Within r2SCAN+rVV10 with HSE06 band edges, Bi2O3(11-1) covered by Ta5Si3(211) (remark: this method failed a lab check: a barrier's change between two metals on one substrate) is found to have an Ec − EF at the interface of 0.902 eV and an EF − Ev at the interface of 2.16 eV.
Within r2SCAN+rVV10 with HSE06 band edges, I4/mmm Bi2O2Se(103) on P4/nmm AgLaOS(001) is found to have a barrier height for holes going from Bi2O2Se to AgLaOS of -0.827 eV and a barrier height for electrons going from AgLaOS to Bi2O2Se of -2.27 eV.
Within r2SCAN+rVV10, Fm-3m LaN(100) on Pm-3m SrTiO3(110), fit 2 is found to have a separation work of 0.761 J m⁻², a closest atomic contact across the interface of 2.49 Å and an interface dipole of -0.971 eV.
Within r2SCAN+rVV10 with HSE06 band edges, the AuAl2(111)/1L-WSi2N4 junction (remark: this method failed a lab check: a barrier's change between two contacts, against spectra) is found to have an Ec − EF at the interface of 0.988 eV and an EF − Ev at the interface of 1.71 eV.
the Li2CO3(001)/Ru(0001) interface was studied in r2SCAN+rVV10 with HSE06 band edges, where its Ec − EF at the interface equals 4.03 eV.
Within r2SCAN+rVV10, Fm-3m Pt(111) on Pm-3m LaPb3(110) is found to have a separation work of 2.99 J m⁻², a closest atomic contact across the interface of 2.73 Å and a contact potential Vc of 2.54 eV.
Within a dielectric-dependent hybrid+SOC, the interface of β-Al0.5Ga1.5O3 with β-Al1.25In0.5Ga0.25O3 grown on β-Al1.25In0.5Ga0.25O3(010) is found to have a barrier height for electrons going from β-Al0.5Ga1.5O3 to β-Al1.25In0.5Ga0.25O3 of -0.0407 eV, a calculated Eg(β-Al0.5Ga1.5O3) of 5.40 eV and a calculated Eg(β-Al1.25In0.5Ga0.25O3) of 5.59 eV.
Within r2SCAN+rVV10, Al(111)/KInTe2(100) is found to have a closest atomic contact across the interface of 2.77 Å and an interface dipole of -0.0835 eV.